First-principles data

1. NH2-terminated α-cristobalite SiO2(101) (4.9 NH2/nm²), band of the rock of CH3 bonded to C (mixed with the C-C stretch of CH3 bonded to C; the 3rd highest in wavenumber of 4 such; 2 modes per cell) at the reacting site after the step N-H* + Hf(NEtMe)4 → N-Hf(NEtMe)3* + HNEtMe, 1.6 nm² supercell: DFT-PBEsol (remark: not checked against measurements; one of several forms of this termination; the product may have lower forms; rough, from few k-points) in-plane infrared intensity Ix + Iy per cell 120 km/mol
2. clean Si(111)-2×2 with adatoms, band of the symmetric C-H stretch of CH3 bonded to Si (one mode per cell) at the reacting site after the step SiH3CH3(g) → SiH2CH3* + H* (at an adatom and the nearest rest atom (bare Si and bare Si)), 1.5 nm² supercell: DFT-PBEsol (remark: not checked against measurements; the product may have lower forms; rough, from few k-points) in-plane infrared intensity Ix + Iy per cell 1.8 km/mol
3. β-Si3N4(0001) with NH2 and NH coverages of 6.0 and 6.0 nm⁻², band of the rock of NH2 bonded to two Si (one mode per cell) at the reacting site before the step N-MoCl4* + NH3 → N-MoCl3(NH2)* + HCl (earlier: MoCl5 binds at N-H and loses Cl as HCl; one surface proton had also moved), 1.5 nm² supercell: r2SCAN+rVV10 (remark: not checked against measurements; less sure, as it couples to atoms that were held) out-of-plane IR intensity per cell 4.8 km/mol